Calculated properties

CsK(SH)(SeH) (P21/m) by HSE06 => calculated band gap 3.90 eV